Computed values

Crystal, Symmetry, Case, Theory, Remark, Isotropic ¹³C hyperfine coupling a [MHz], Axial ¹³C hyperfine coupling b (A∥ = a + 2b) [MHz]
C, Fd3̄m, "Se_C, charge +1, spin 1/2, about Cs symmetry, nucleus: C with 4 C at 1.52 to 1.57 Å, 2.45 Å from the atom with the most spin, mean of 2 alike", r²SCAN on HSE06 geometries, in a test radical the isotropic part was over 25% off the all-electron value, 48.8, 0.66